Calculated properties

decomposition of adsorbed CCCCC to adsorbed CCCC and adsorbed atomic carbon on Si-terminated TaSi2(10-12) by r2SCAN+rVV10//rev-vdW-DF2 (remark: not checked against measurements; the surface itself rearranges) -> energy change of the surface reaction, each species adsorbed on its own -0.51 eV
LaScO3 perovskite, (111)-oriented film under +2% biaxial strain, space group P21/c, pseudocubic setting with a ≤ b ≤ c by DFT (LDA) (remark: the same calculation in PBEsol on the r2SCAN+rVV10 structure missed its lab check) -> a-axis high-frequency permittivity ε_∞ 5.14, high-frequency dielectric constant along b 5.14, ε_∞ along c 4.98